{"compound": "ScSi2TaO8", "space_group": "I-4m2", "method": "r2SCAN", "min. optical phonon freq. at Γ (imag. as negative) [cm-1]": 142.3, "κ_l,avg (300 K) [W m⁻¹ K⁻¹]": 15.56, "300 K lattice thermal conductivity (LTC) transverse to the c axis [W m⁻¹ K⁻¹]": 14.98, "κ_ph ∥ c at 300 K [W m⁻¹ K⁻¹]": 16.72, "direction-averaged lattice contribution to the thermal conductivity at 300 K with every element isotopically pure [W m⁻¹ K⁻¹]": 15.59}
{"compound": "monoclinic TiWGeSi3", "space_group": "No. 5", "method": "r2SCAN", "intrinsic resistivity at 300 K [μΩ cm]": 34.4}
{"compound": "hexagonal NbAu2", "space_group": "No. 191", "system": "at 12 GPa", "method": "MS0", "theoretical electronic band gap [eV]": 0.00}
{"compound": "Mg3Zn2S3Se2", "space_group": "R3m", "system": "-2.25% uniaxial strain along [1-100]", "method": "SevenNet-0 (machine-learned potential)", "volume per atom [Å^3/atom]": 23.1}
{"compound": "monoclinic CaMgAgAu", "space_group": "No. 8", "method": "r²SCAN+D3(BJ)", "volume per atom [Å^3/atom]": 21.4}
{"compound": "tetragonal MgCd4Te5", "space_group": "No. 119", "method": "AM05", "min. optical phonon freq. at Γ (imag. as negative) [cm-1]": 27.17}
{"compound": "triclinic LiSe", "space_group": "No. 2", "method": "r2SCAN", "theoretical lowest direct band-gap energy E_dir [eV]": 1.242}
{"compound": "hexagonal WN", "space_group": "No. 189", "method": "LDA", "DOS near E_F (about ±0.2 eV) [states/eV per atom]": 0.832}
{"compound": "hexagonal BaSn3O4", "space_group": "No. 190", "method": "PBEsol", "volume per atom [Å^3/atom]": 18.8}
{"compound": "Ba2Ga4Te3Se5", "space_group": "Pm", "method": "PBEsol", "formation energy from the elements [eV/atom]": -0.95}
{"compound": "trigonal AlGeO3", "space_group": "No. 162", "method": "PET-MAD-S 1.6 (machine-learned potential)", "remark": "without LO-TO splitting", "top zone-centre optical mode [cm-1]": 791}
{"compound": "cubic TiAu2Cd", "space_group": "No. 225", "method": "HSE06", "theoretical electronic band gap [eV]": 0.00}